Calculated properties

(10-10)-oriented hexagonal CsNiI<sub>3</sub> surface [#194], slab thickness = 6.8 Å / LDA+U+SOC (remark: not the ground state) / maximum local spin moment 1.457 Bohr magnetons
monoclinic PbMnBr<sub>4</sub> [#10], two-dimensional crystal, layer number N = 1 / r²SCAN+D3(BJ) / maximum local spin moment 4.627 Bohr magnetons